Cu₂Pt₃ (101̄0) surface [P3̄m1], thickness t = 9.4 Å | BEEF-vdW | theoretical band-gap energy 0.00 eV